First-principles data

1. hexagonal IrNaTe2 (P63/mmc, no. 194): vdW-DF3-opt2 hole mass (harmonic mean over directions) 0.569 m_e
2. MgCdO2 (R3m): HSE06 (remark: doubtful) hole mass (harmonic mean over directions) 0.952 m_e
3. K2TlPO4 (Imm2): r²SCAN (remark: doubtful) hole mass (harmonic mean over directions) 1.351 m_e
4. tetragonal Al2GaN3 (I-4m2, no. 119), -1% (001) biaxial strain: MS2 (remark: doubtful) hole mass (harmonic mean over directions) 0.575 m_e